Simulation summary

Task: estimate the PW91 result for AlRuAuIr (Pmmm, no. 47) (9 GPa).
Answer: electronic DOS in a window of about ±0.2 eV centered on the Fermi energy 0.760 states/eV per atom and Fermi velocity averaged over the Fermi surface 4.157 10⁵ m/s

Task: estimate the rev-vdW-DF2 result for Pd2Ge (P63/mmc, no. 194).
Answer: electronic DOS in a window of about ±0.2 eV centered on the Fermi energy 0.575 states/eV per atom